First-principles data

With PET-OMAD-S (machine-learned potential), we obtain for orthorhombic ZrMoPBr (space group Pmm2, #25) an E_form of -0.61 eV atom⁻¹.
With DFT-PBEsol, we obtain for orthorhombic InAuO (space group Cmme, #67) (remark: doubtful: it includes the strain energy of another functional's geometry) an E_form of -0.24 eV atom⁻¹.